DFT results

compound & symmetry & system & method & remark & result \\
\hline
α-cristobalite SiO$_{2}$(101) slab bearing 4.9 single silanols (≡Si-OH) per square nanometer of surface & - & band of the rock of CH3 bonded to N (mixed with the antisymmetric deformation of CH3 bonded to N; the 2nd highest in wavenumber of 4 such; one mode per cell) at the reacting site after the step O-SiMe3* + SiH(NMe2)3 → O-SiH(NMe2)2* + SiMe3(NMe2) (earlier: SiMe3(NMe2) binds at O-H and loses NMe2 as HNMe2), 1.6 nm² per periodic cell & PBEsol & not checked against measurements; the product may have lower forms & infrared intensity (per cell, field normal to the surface) 74 km/mol \\
monoclinic HfO$_{2}$ & - & point defect Nb$_{Hf}$, most favourable atomic arrangement for each defect charge & HSE06 & not checked against measurements & change in formation energy at a hydrostatic volume change of -1.5% (charge +1, Fermi level at the valence band top) -82 meV; change in formation energy at a hydrostatic volume change of +1.5% (charge +1, Fermi level at the valence band top) 65 meV; change in formation energy at -2% biaxial strain in the (001) plane (charge +1, Fermi level at the valence band top) -258 meV; change in formation energy at +2% biaxial strain in the (001) plane (charge +1, Fermi level at the valence band top) 165 meV; change in formation energy at -1% strain under uniaxial stress along [100] (charge +1, Fermi level at the valence band top) -62 meV; change in formation energy at +1% strain under uniaxial stress along [100] (charge +1, Fermi level at the valence band top) 60 meV \\
an extra W atom in amorphous HfO2 & - & Fermi level at mid-gap & PBEsol on r²SCAN geometries & not checked against measurements; a learned potential made the glass; this method may prefer other sites & most stable charge state 5 e \\
4H-SiC & - & Ga$_{Si}$–Mg$_{Si}$ pair, 4H polytype, charge -1, spin 1, on the hexagonal site of Si and the quasi-cubic site of Si, about C1 symmetry, nucleus: Si with 4 C at 1.85 to 1.89 Å, 5.02 Å from the atom with the most spin & DD-PBE0 on HSE06 geometries & the ground state is unsure & net spin on the atom (in its Voronoi cell) 0.003 electrons \\
a single Co adatom on one layer of pseudomorphic Cu on Ru(0001) & - & - & r²SCAN+rVV10 & functionals disagree on its spin; the added element's arrangement is assumed & energy in the hcp hollow less that in the fcc hollow 0.013 eV \\
bare Rh(111) & - & C atom (in C6H18HfN3; bonded to 3 H and N; C-N 1.47 Å; one of 5 alike) of the adsorbed product of the step Hf(NMe2)4 → Hf(NMe2)3* + NMe2*, coverage 1.01 per nm² & r²SCAN ΔSCF on r²SCAN+rVV10 geometries & not checked against measurements; the product may have lower forms & core-level C 1s binding-energy shift (relative to C bonded to 3 H and N in gaseous Hf(NMe2)4, a mean over 8 such atoms, after adding the adsorbate-free surface's work function) -0.40 eV; initial-state part of the C 1s shift (relative to C bonded to 3 H and N in gaseous Hf(NMe2)4, a mean over 8 such atoms, after adding the adsorbate-free surface's work function) 1.98 eV; final-state (screening) part of the C 1s shift (relative to C bonded to 3 H and N in gaseous Hf(NMe2)4, a mean over 8 such atoms, after adding the adsorbate-free surface's work function) -2.38 eV \\
InGaZnO$_{4}$ (space group R3m) doped with 1.4×10²¹ cm⁻³ Se on 11.1% of the Ga sites & - & ordered uncharged dopants of point symmetry m, crystal with separate gallium and zinc layers, r2SCAN-optimized lattice of the undoped material, spin-orbit effects ignored & r²SCAN & not checked against measurements; another form is close in energy, and other methods may prefer it & calculated mean energy of the lowest minority-spin impurity band in the gap (above the valence band edge) 0.15 eV; calculated bottom of the lowest minority-spin impurity band in the gap (above the valence band edge) 0.02 eV; calculated top of the lowest minority-spin impurity band in the gap (above the valence band edge) 0.19 eV; filling of the lowest minority-spin impurity band in the gap 100 %; share on Se of the lowest minority-spin impurity band in the gap 14 %; share on Se's neighbors of the lowest minority-spin impurity band in the gap 52 % \\
amorphous Ga2O3 & - & O atom (bonded to 3 Ga; 2.69 Å from the defect) at an O vacancy holding one H (charge +1; as H on metal; the missing O was bonded to 3 Ga; nearest metals Ga at 1.8 Å, Ga at 2.1 Å, Ga at 2.4 Å, Ga at 3.2 Å and Ga at 3.5 Å) & r²SCAN & not checked against measurements; a learned potential made the glass; without the cell's charged background, about 0.2 eV higher per unit of positive charge; with the core hole its sign may differ & initial-state O 1s binding-energy shift (relative to its element's mean in the defect-free film) 0.17 eV; initial-state O 1s binding-energy shift (relative to the same atom without the defect) -0.16 eV \\
short-circuited RuO$_{2}$(100)/Hf$_{0.5}$Zr$_{0.5}$O$_{2}$(001)/RuO$_{2}$(100) capacitor with a polar Pca2_1 film and O-terminated electrodes & - & 8 cation planes thick, ordered alloy, rutile RuO2 strained to fit the film, abrupt single-domain model, polarization counted from cubic fluorite, with 1 O added for each outermost cation at its top interface, at the top electrode & RPBE on r²SCAN+rVV10 geometries & the same calculation in r2SCAN+rVV10 missed its lab check; carriers spilled into the film in r2SCAN+rVV10, so barriers and fields reflect a pinned band edge, not the interface; sensitive to spin; includes any change in the interface's bonding & change in the electron barrier on polarization switching (pointing away from the electrode minus toward it) -1.16 eV \\
two H at a single O vacancy site in amorphous Ga Zn oxide with Ga and Zn in the atomic ratio 1:5 & - & averaged across sites & HSE06 & a learned potential made the glass; not checked against measurements & lowest single-hop barrier (charge 0, H moves among the metals) 0.79 eV; lowest single-hop barrier (charge 0, from two H on metals to one H on metal and a hydroxyl) 1.76 eV; lowest single-hop barrier (charge 0, from two H on metals to H2) 2.08 eV \\
the aqueous cleavage of the Si-O bond of Si(OH)3-OH by water & - & 4 further explicit waters, in pure water, associative path & PBE0-D3(BJ)/SMD//B3LYP-D4 & this method missed its lab check; the change with temperature is unreliable & log10 of the Eyring rate per bond in s⁻¹ (80 °C, in pure water) -1.1; log10 of the Eyring rate per bond in s⁻¹ (160 °C, in pure water) -0.5 \\
β-Si$_{3}$N$_{4}$ & - & point defect C$_{N}$, N(2c, C₃ axis) site, charge +1, C displaced off the lattice site, without free-carrier scattering, averaged over directions & r²SCAN + T-matrix and Boltzmann transport & this method missed its lab check on dopants that give free carriers; the defect's scattering is probably a little low; this method makes the pure crystal's conductivity far too high & lattice thermal conductivity at 300 K (1e17 defects/cm³) 205 W/(m K); lattice thermal conductivity at 300 K (1e18 defects/cm³) 204 W/(m K); lattice thermal conductivity at 300 K (1e19 defects/cm³) 193 W/(m K); lattice thermal conductivity at 300 K (1e20 defects/cm³) 142 W/(m K); lattice thermal conductivity at 300 K (1e21 defects/cm³) 69.9 W/(m K) \\
reaction of HF with Ge(OH)$_{3}$–OSiH$_{3}$ (model compound for oxidized SiGe) that cleaves the Ge–O linkage in aqueous solution & - & 4 extra explicit H2O, [etchant] = 1 M, associative pathway & ωB97M-V/SMD//B3LYP-D4 & this method missed its lab check & Gibbs energy of the reactant complex relative to the separated reactants (25 °C) 24.2 kJ/mol; Gibbs energy of the first transition state relative to the separated reactants (Ge-F forms, 25 °C) 38.9 kJ/mol; Gibbs energy of the first intermediate relative to the separated reactants (adduct, 25 °C) 21.7 kJ/mol; Gibbs energy of the second transition state relative to the separated reactants (H transfer, 25 °C) 23.7 kJ/mol; Gibbs energy of the second intermediate relative to the separated reactants (adduct, 25 °C) 22.6 kJ/mol; Gibbs energy of the third transition state relative to the separated reactants (Ge-O breaks, 25 °C) 29.9 kJ/mol \\
reaction Al(EtCp)Cl* → AlCl* + (EtCp)* on Al/Ru-terminated RuAl(110) & - & - & rev-vdW-DF2 & this method puts whole depositions too far uphill; an adsorbate's ring lies on the surface, and has nearly left its metal & reaction energy (each species adsorbed separately) -0.29 eV \\
amorphous In-Ga-Zn-O (In:Ga:Zn = 2:1:1) & - & In atom (bonded to 5 O; 3.78 Å from the defect) at an O vacancy with one H 3.1 Å away (charge -1; as H on metal; the missing O was bonded to 1 Ga and 2 Zn; the metals nearest to the vacant site are Zn at 1.6 Å, Ga at 1.6 Å, Zn at 2.2 Å, Zn at 2.6 Å and In at 3.3 Å) & r²SCAN & such values missed their lab check, which had only other elements; a learned potential made the glass; the structure isn't a minimum in HSE06; it may ionize in a larger cell; metals trap two of the electrons, and in HSE06 such forms are almost never as stable as charge +1 & quadrupole coupling C_Q of ¹¹⁵In 236 MHz; field-gradient asymmetry η 0.67 \\
HfSiO4 & I41/amd & Fe on Hf's site, charge +1, spin 7/2, about C1 symmetry, nucleus: O with 1 Si at 1.69 Å and 1 Fe at 2.12 Å, 2.12 Å from the atom with the most spin & DD-PBE0 on HSE06 geometries & - & isotropic ¹⁷O hyperfine coupling a -18.9 MHz; axial ¹⁷O hyperfine coupling b (A∥ = a + 2b) -13.5 MHz; quadrupole coupling eQVzz/h of ¹⁷O -10.3 MHz; net spin on the atom (in its Voronoi cell) 0.726 electrons \\
a-In-Ga-O (cation ratio In:Ga = 1:1) & - & O atom (neighbours Ga at 1.83 Å (which has 5 O), Ga at 1.88 Å (5 O), Ga at 1.99 Å (6 O); 2.65 Å from the defect) at interstitial H (charge -1; as H on metal; nearest metals Ga at 1.5 Å, In at 2.3 Å, Ga at 3.2 Å, In at 3.3 Å and Ga at 3.3 Å) & r²SCAN & not checked against measurements; a learned potential made the glass; usually not the lowest form at this charge; without the cell's charged background, about 0.2 eV higher per unit of positive charge; with the core hole its sign may differ & initial-state O 1s binding-energy shift (relative to its element's mean in the defect-free film) 0.05 eV; initial-state O 1s binding-energy shift (relative to the same atom without the defect) -0.67 eV \\
a Si dangling bond (backed by two Si and one O) with As in place of the Si near the interface of HfO2 on Si(001) & - & 0.6 Å into the Si from interface 2, the lower (001) face of Si against HfO2 & HSE06 & one site in one model; shallow levels aren't counted & stable charge across the gap of Si 0.00 e \\
gas-phase reaction Co(tmeda)Cl$_{2}$ + SiH(CH$_{3}$)$_{3}$ → CoH(tmeda)Cl + SiCl(CH$_{3}$)$_{3}$ & - & tmeda: tetramethylethylenediamine & ωB97M-V//ωB97X-D3(BJ) & - & Eckart tunneling factor at the highest transition state (100 °C) 1; Eckart tunneling factor at the highest transition state (200 °C) 1; Eckart tunneling factor at the highest transition state (300 °C) 1; Eckart tunneling factor at the highest transition state (400 °C) 1 \\
a-Ga-Zn-O (cation ratio Ga:Zn = 1:2) & - & Zn atom (with a share of the trapped electrons; neighbours O at 1.90, 1.97 and 2.20 Å; nearest metal Zn at 2.37 Å; 2.38 Å from the defect) at interstitial H (charge -1; as a hydroxyl; nearest metals Zn at 2.4 Å, Zn at 2.4 Å, Ga at 2.5 Å, Zn at 2.9 Å and Zn at 3.1 Å) & r²SCAN & not checked against measurements; a learned potential made the glass; metals trap two of the electrons, and in HSE06 such forms are almost never as stable as charge +1; includes a lasting rearrangement of the glass; without the cell's charged background, about 0.2 eV higher per unit of positive charge; with the core hole its sign may differ & initial-state Zn 1s binding-energy shift (relative to its element's mean in the defect-free film) 0.60 eV; initial-state Zn 1s binding-energy shift (relative to the same atom without the defect) 0.13 eV \\
amorphous In-Ga-Zn-O (In:Ga:Zn = 3:1:1) & - & O atom (bonded to 3 In; 3.83 Å from the defect) at an O vacancy (charge 0; the missing O was bonded to 4 In; nearest metals In at 1.8 Å, In at 1.9 Å, In at 2.3 Å, In at 2.8 Å and Zn at 3.8 Å) & r²SCAN & not checked against measurements; a learned potential made the glass; the structure isn't a minimum in HSE06; includes a lasting rearrangement of the glass; with the core hole its sign may differ & initial-state O 1s binding-energy shift (relative to its element's mean in the defect-free film) -0.21 eV; initial-state O 1s binding-energy shift (relative to the same atom without the defect) -0.07 eV \\
gas-phase reaction Co(triaz)2 → Co(triaz) + triaz & - & triaz: 1,3-diisopropyltriazenido & a collision-limit estimate on ωB97M-V//PBE0-D3(BJ) & not checked against measurements; a ground state's spin is unsure & log10 of an upper bound on the high-pressure rate constant in s⁻¹ (200 °C) -22.1; log10 of an upper bound on the high-pressure rate constant in s⁻¹ (300 °C) -14.7; log10 of an upper bound on the high-pressure rate constant in s⁻¹ (400 °C) -9.4 \\
amorphous In-Ga-Zn-O (In:Ga:Zn = 3:2:1) & - & O atom (bonded to 1 In, 1 Ga and 1 Zn; 2.62 Å from the defect) at interstitial H (charge -1; as H on metal; nearest metals In at 1.8 Å, Ga at 2.5 Å, Zn at 2.7 Å, In at 3.0 Å and Ga at 3.1 Å) & LAK on r²SCAN geometries & such values missed their lab check; a learned potential made the glass; usually not the lowest form at this charge & quadrupole coupling C_Q of ¹⁷O 4.87 MHz \\
a-HfO$_{2}$ on monolayer WS$_{2}$ & - & W atom (bonded to 5 S at 2.37 to 2.40 Å; 2.4 Å from the defect's centre; 3.0 Å into the monolayer WS2 from the other interface) at an S vacancy (charge 0; 1.5 Å into the monolayer WS2 from the interface) in a stack & HSE06 on HSE06+D3(BJ) geometries & one small model of the interface & intrinsic-atomic-orbital (IAO) charge of W (ground state) 0.38 e \\
bare Mo(110) & - & C atom (bonded to 3 C and Hf; one of 2 alike) of intact adsorbed Hf(MeCp)2Me(OMe), coverage 0.65 per nm² & RPBE ΔSCF on r²SCAN+rVV10 geometries & not checked against measurements; partly dissociated, with a bond stretched by over 18%; at best metastable, as a reacted form is lower & core-level C 1s binding-energy shift (relative to C bonded to 3 C and Hf in gaseous Hf(MeCp)2Me(OMe), after adding the adsorbate-free surface's work function) -0.46 eV \\
a-Ga-Zn-O (cation ratio Ga:Zn = 2:1) & - & O atom (bonded to 3 Ga; 3.38 Å from the defect) at interstitial H (charge +1; as a hydroxyl; nearest metals Zn at 2.3 Å, Ga at 2.4 Å, Zn at 2.8 Å, Ga at 3.0 Å and Ga at 3.1 Å) & HSE06 on r²SCAN geometries & such values missed their lab check; a learned potential made the glass & quadrupole coupling C_Q of ¹⁷O 6.59 MHz \\
gaseous Ni(tmeda)ClF & - & tmeda: tetramethylethylenediamine & ωB97M-V//ωB97X-D3(BJ) & - & ground-state spin multiplicity 3 \\
a-Ga-Zn-O (cation ratio Ga:Zn = 5:1) & - & hydroxyl's O at interstitial H (charge +1) & r²SCAN with a full core hole & such values missed their lab check; a learned potential made the glass; some sites include a lasting rearrangement of the glass & onset of the O K-edge absorption (where the cross-section reaches 0.25 Mb, with 1 eV broadening, calibrated to ZnO's measured peak, mean over 33 sites) 534.11 eV; onset of the O K-edge absorption (where the cross-section reaches 0.25 Mb, with 1 eV broadening, calibrated to ZnO's measured peak, lowest of 33 sites) 533.30 eV; onset of the O K-edge absorption (where the cross-section reaches 0.25 Mb, with 1 eV broadening, calibrated to ZnO's measured peak, highest of 33 sites) 534.91 eV; scatter (1σ) of the onset of the O K-edge absorption (over 33 sites) 0.39 eV; onset of the O K-edge absorption (where the cross-section reaches 0.25 Mb, with 1 eV broadening, calibrated to ZnO's measured peak, mean over the 24 sites where it's bonded to 2 Ga) 534.21 eV; onset of the O K-edge absorption (where the cross-section reaches 0.25 Mb, with 1 eV broadening, calibrated to ZnO's measured peak, mean over the 3 sites where it's bonded to 2 Ga and 1 Zn) 533.65 eV \\
interstitial hydrogen in amorphous gallium tin zinc oxide (Ga:Sn:Zn = 1:2:4) & - & defect charge -1, H bridging two Zn at 1.68 and 2.09 Å, H to nearest O 2.44 Å & r²SCAN & a learned potential made the glass; this method's wavenumbers just missed their lab check & highest harmonic wavenumber of H 1426 cm-1; Bader charge of H -0.48 e \\
HfO$_{2}$/SiO$_{2}$ (IL)/Si(001) & - & O atom (bonded to 2 Si at 1.64 to 1.65 Å with an angle of 144°; 3.6 Å from the defect's centre; 2.4 Å into the amorphous SiO2 from the Si/SiO2 interface at the channel's lower face) at an O vacancy (charge 0; 0.2 Å into the Si from the Si/SiO2 interface at the channel's lower face) in a stack & HSE06 ΔSCF & atoms' shifts narrowly missed their lab check; one small model of the interface & core-level O 1s binding-energy shift (relative to the mean line inside the amorphous SiO2 on the channel's upper face without the defect) 0.12 eV \\
Si$_{0.5}$Ge$_{0.5}$(100) 2×1 with a single F bonded to each dimer atom & - & etch step F(g) → F (on the site's own Si), with the surface's Si-Si parted (the first reaction of F• near the Si-Ge dimer bond of (*GeF)(*Si)2SiF), site Si initially bonded to F (1.59 Å), Si (2.35 Å), Si (2.36 Å) and Ge (2.47 Å), 1.22 nm² cell & rev-vdW-DF2//r²SCAN+rVV10 & not checked against measurements; its electronic state is in doubt; one random arrangement of the alloy & reaction energy (from the separated reactants to the product) -3.78 eV \\
gas-phase ion-pair formation e⁻ + SiF(NMe2) → SiF⁻ + NMe2⁺ (rearranged) + e⁻ & - & - & B2GP-PLYP-D3(BJ)//ωB97X-D3(BJ) & not checked against measurements & thermochemical threshold energy at 0 K 9.14 eV \\